| Compound | Symmetry | Case | Functional | Result |
|---|---|---|---|---|
| tetragonal Co₄ZnAl₃ | P4/mmm | - | HSE06 | elastic constant C33 334.8 GPa; elastic constant C44 155.2 GPa; Poisson's ratio (Hill average) 0.212; longitudinal speed of sound in a polycrystal 7.311 km/s; transverse speed of sound in a polycrystal 4.422 km/s; elastic Debye temperature 650.4 K |
| hexagonal Nb₃Pt₂ | P6₃/mmc | - | r2SCAN | elastic constant C33 290.4 GPa; elastic constant C44 78.85 GPa; Poisson's ratio (Hill average) 0.427 |
| CsClF | I4/mmm | - | PBEsol | elastic constant C33 52.35 GPa; elastic constant C44 5.26 GPa; Poisson's ratio (Hill average) 0.319; longitudinal speed of sound in a polycrystal 2.911 km/s; transverse speed of sound in a polycrystal 1.500 km/s; elastic Debye temperature 165.0 K |
| tetragonal Ti₂MnRh₂AuGa₂ | P4̄m2 | on the lattice of Ti2MnRh2CuGa2 | PBEsol | elastic constant C33 316.4 GPa; elastic constant C44 122.8 GPa; Poisson's ratio (Hill average) 0.355; longitudinal speed of sound in a polycrystal 5.789 km/s; transverse speed of sound in a polycrystal 2.743 km/s; elastic Debye temperature 388.3 K |